Simulation summary

CHCHCHCHCHO adsorbed on Rh(111) by rev-vdW-DF2 → closest C(ads)–Rh(surf) contact 2.04 Å, closest O(ads)–Rh(surf) contact 2.16 Å, length of the longest C-C bond within the adsorbed species 1.46 Å, C–O bond length in the adsorbate 1.35 Å